Crystal & Space group & System & Theory & Volume per atom [Å3/atom] \\
\hline
ordered CdS$_{0.625}$Se$_{0.375}$ & #6 & - & PET-MAD-S 1.6 (machine-learned potential) & 26.6 \\
Zr$_{2}$CN & #123 & uniaxial [001] strain of +3% & MACE-MPA-0 (machine-learned potential) & 12.8 \\
In$_{2}$Al$_{2}$N$_{3}$As & #8 & uniaxial [010] strain of -1.2% & LDA & 14.9 \\
osmium cobalt antimonide OsCoSb$_{4}$ & #10 & - & LDA & 20.1 \\